DFT results

| Compound | Symmetry | Method | Lowest optical phonon at the zone centre (negative if imaginary) [cm⁻¹] |
|---|---|---|---|
| GaTaSe4 | Cmmm | PET-OMat-S (machine-learned potential) | -90.56 |